{"compound": "Ga₂TeS₄", "space_group": "C2/m", "method": "RS-DDH+SOC", "calculated minimum vertical band gap [eV]": 2.496}
{"compound": "Na₄OBrI", "space_group": "I4mm", "method": "HSE06 hybrid DFT", "calculated minimum vertical band gap [eV]": 3.510}